Calculated properties

Within transition-state theory on r2SCAN+rVV10, the reaction C4H9S* → C4H8 + S* + H* at a full inhibitor layer of butanethiol (bound by BuSH + F* → C4H9S* + HF; 4.2 per nm²) on a-HfO2 (F coverage: 6.7 nm⁻²) (supercell area of 1.19 nm²) (remark: this method missed its lab check on layers' densities and losses; one patch of a glass that a learned potential made; the slab has a lower form) is found to have a forward activation energy from the Arrhenius equation at 250 °C of 2.17 eV, a log10 A_fwd (pre-exponential in s⁻¹, T = 250 °C) of 13.2, a common logarithm of the forward-reaction rate coefficient in s⁻¹ at 250 °C of -7.7, a decadic logarithm of the reverse reaction rate constant, k in s⁻¹, at 250 °C of 1.6, an Arrhenius-form activation energy for release of the gaseous product from the surface at 250 °C of 0.40 eV and a base-10 logarithm of the Arrhenius A factor for release of the gaseous product from the surface, in s⁻¹, at 250 °C of 16.3.

Within transition-state theory on rev-vdW-DF2//r2SCAN+rVV10, the reaction C8H18O3P* → C8H18O2P* + O* at a full inhibitor layer of octylphosphonic acid (bound by OctPO3H2 → PC8H18O3* + ½ H2; 5.4 per nm²) on clean tungsten (110) surface (supercell area of 1.48 nm²) (remark: r2SCAN+rVV10 missed its lab check on layers' densities and losses; an unconfirmed saddle; the saddle covers only part of the step; with estimated vibrations) is found to have a forward activation energy from the Arrhenius equation at 250 °C of 0.93 eV, a common logarithm of the forward-reaction rate coefficient in s⁻¹ at 250 °C of 4.6 and a log10 of the site-normalised forward rate (s⁻¹) at 250 °C, reverse step neglected of 4.6.

Within transition-state theory on optB88-vdW//r2SCAN+rVV10, the reaction C7H5O2* → C7H5O* + O* at a full inhibitor layer of benzoic acid (bound by PhCOOH → C7H5O2* + ½ H2; 5.6 per nm²) on bare TiN(100) surface (supercell area of 1.78 nm²) (remark: r2SCAN+rVV10 missed its lab check on layers' densities and losses; with estimated vibrations) is found to have a forward activation energy from the Arrhenius equation at 250 °C of 2.61 eV, a common logarithm of the forward-reaction rate coefficient in s⁻¹ at 250 °C of -11.9 and a log10 of the site-normalised forward rate (s⁻¹) at 250 °C, reverse step neglected of -11.9.

The reaction C3H9Si* → CH3* + C2H6Si* at a full inhibitor layer of (diethylamino)trimethylsilane (bound by SiMe3(NEt2) → C4H10N* + SiC3H9*; 1.3 per nm²) on clean molybdenum (110) surface (supercell area of 1.54 nm²) was studied in transition-state theory on rev-vdW-DF2//r2SCAN+rVV10 (remark: r2SCAN+rVV10 missed its lab check on layers' densities and losses; with estimated vibrations), where its forward activation energy from the Arrhenius equation at 250 °C equals 0.43 eV, its common logarithm of the forward-reaction rate coefficient in s⁻¹ at 250 °C equals 8.9 and its log10 of the site-normalised forward rate (s⁻¹) at 250 °C, reverse step neglected equals 8.9.

The reaction C3H4F3S* → C3H3F3 + SH* at a full inhibitor layer of CF3C2H4SH (bound by CF3C2H4SH → C3H4SF3* + ½ H2; 5.7 per nm²) on clean ruthenium (0001) surface (supercell area of 1.57 nm²) was studied in transition-state theory on rev-vdW-DF2//r2SCAN+rVV10 (remark: r2SCAN+rVV10 missed its lab check on layers' densities and losses; with estimated vibrations), where its forward activation energy from the Arrhenius equation at 250 °C equals 1.83 eV, its common logarithm of the forward-reaction rate coefficient in s⁻¹ at 250 °C equals -4.5 and its decadic logarithm of the reverse reaction rate constant, k in s⁻¹, at 250 °C equals 7.5.